Simulation summary

r²SCAN gives Ni3Ir [Imm2] a reflectance (450 nm) of 68 %, a reflectance (550 nm) of 69 %, a reflectance (633 nm) of 71 % and a reflectance (650 nm) of 72 %.